First-principles data

an intermediate of the gas-phase ligand exchange TiBr4 + Al(C2H5)3 → Ti(C2H5)Br3 + Al(C2H5)2Br, singlet, with both the old and the new bonds by PBE0-D3(BJ)//ωB97X-D3(BJ) (remark: not checked against measurements) => enthalpy at 298 K relative to the separated reactants -54.2 kJ/mol
the product complex of the gas-phase abstraction WH2Cp2 + Cl → WHCp2 + HCl, doublet by ωB97M-V//ωB97X-D3(BJ) (remark: not checked against measurements; strong spin-orbit coupling is left out) => enthalpy at 298 K relative to the separated reactants -161.8 kJ/mol
reactant complex of the gas-phase oxidative addition Ir(C2H4)(acac) + H2O → IrH(C2H4)(acac)(OH), singlet; acac: acetylacetonate by ωB97M-V//ωB97X-D3(BJ) (remark: not checked against measurements) => enthalpy at 298 K relative to the separated reactants -112.1 kJ/mol
pre-reaction complex of the gas-phase protolysis BCl₃ + HCOOH → BCl₂OCHO + HCl, multiplicity = 1 by r2SCAN-D4//ωB97X-D3(BJ) (remark: not checked against measurements) => enthalpy at 298 K relative to the separated reactants -41.9 kJ/mol
encounter complex for gas-phase conversion of MoBr₄ and AlH(CH₃)₂ into MoHBr₃ and Al(CH₃)₂Br by ligand exchange, in the S = 1 spin state by r2SCAN-D4//ωB97X-D3(BJ) (remark: not checked against measurements) => enthalpy at 298 K relative to the separated reactants -35.2 kJ/mol
reactant complex of the gas-phase abstraction Ru(dmbd)(CO)3 + H → Ru(CH3C(CH2)C(CH2)CH2)(CO)3 + H2, doublet; dmbd: 2,3-dimethylbutadiene by r2SCAN-D4//ωB97X-D3(BJ) (remark: not checked against measurements) => enthalpy at 298 K relative to the separated reactants -84.9 kJ/mol
the product complex of the gas-phase ligand exchange NbBr5 + AlH3 → NbHBr4 + AlH2Br, singlet by PBE0-D3(BJ)//ωB97X-D3(BJ) (remark: not checked against measurements) => enthalpy at 298 K relative to the separated reactants -183.4 kJ/mol
encounter complex for gas-phase conversion of SiCl₄ and Al(C₂H₅)₃ into SiCl₃CH₂CH₃ and Al(C₂H₅)₂Cl by ligand exchange, multiplicity = 1 by PW6B95-D3(BJ)//ωB97X-D3(BJ) (remark: not checked against measurements) => enthalpy at 298 K relative to the separated reactants -25.3 kJ/mol